Calculated properties

## triclinic C₁₈H₁₂AuS₁₂ [#2]
r2SCAN+rVV10 results
band centre from the Fermi level (filled shells, S 3p): -5.05 eV

## monoclinic TiSnS₄ [#10]
r2SCAN+rVV10 results
band centre from the Fermi level (filled shells, S 3p): -2.46 eV

## monoclinic Sc₆C₃As [#11]
r2SCAN results
band centre from the Fermi level (filled shells, As 4p): -3.44 eV

## tetragonal Ag₂GaGeSe₄ [#82]
r2SCAN+rVV10 results
band centre from the Fermi level (filled shells, Ge 4s): -8.54 eV
electrons per atom (filled shells, Ge 4p): 2.0
electrons per atom (filled shells, Se 4p): 4.6
band centre from the Fermi level (filled shells, Se 4p): -3.93 eV

## monoclinic Ba₂CaLaSe₄ [#10]
r2SCAN+rVV10 results
band centre from the Fermi level (filled shells, Se 4p): -3.90 eV

## CaIn2Sb2 [R-3m]
r2SCAN+rVV10 results
band centre from the Fermi level (filled shells, Sb 5p): -2.96 eV

## orthorhombic In₄Sb₃P [#25]
r2SCAN+rVV10 results
band centre from the Fermi level (filled shells, Sb 5p): -2.63 eV
electrons per atom (filled shells, P 3p): 3.8
band centre from the Fermi level (filled shells, P 3p): -3.24 eV

## hexagonal Y₂CSb [#194]
r2SCAN results
band centre from the Fermi level (filled shells, Sb 5p): -2.50 eV

## orthorhombic La₂ZnInSe₅ [#36]
r2SCAN+rVV10 results
band centre from the Fermi level (filled shells, In 5s): -4.65 eV
electrons per atom (filled shells, In 5p): 1.4
electrons per atom (filled shells, Se 4p): 4.6
band centre from the Fermi level (filled shells, Se 4p): -3.50 eV

## antiperovskite Y₃SnC
r2SCAN results
band centre from the Fermi level (filled shells, C 2p): -2.56 eV

## tetragonal La₅PS₄ [#139]
r2SCAN+rVV10 results
band centre from the Fermi level (filled shells, S 3p): -4.59 eV

## monoclinic La₆Sb₃TeSe₂ [#12]
r2SCAN+rVV10 results
band centre from the Fermi level (filled shells, Sb 5p): -2.39 eV
electrons per atom (filled shells, Te 5s): 1.6
band centre from the Fermi level (filled shells, Te 5s): -12.12 eV
electrons per atom (filled shells, Te 5p): 4.4
band centre from the Fermi level (filled shells, Te 5p): -3.91 eV
electrons per atom (filled shells, Se 4p): 4.5